Compound & Symmetry & Method & DOS at the Fermi level [per eV per atom] \\
\hline
PdCu5Au6 & Immm & DFT (r2SCAN) & 0.28 \\
Hf$_{4}$Pd$_{7}$Ga$_{6}$ & No. 229 & DFT (r2SCAN) & 0.48 \\
LaY4Se6 & Cmcm & r2SCAN+rVV10 & 0.33 \\
Sc2NiGe2 & C2/m & DFT (r2SCAN) & 0.49 \\